Calculated properties

Bi₃Sb₂Br₅F₁₀ (C2/m)
functional: HSE06
computed Eg: 4.4 eV

Hf₃Zr₃O₁₀Se₂ (31-1) surface (Pc)
functional: r2SCAN+rVV10
surface energy σ: 1.5 J/m²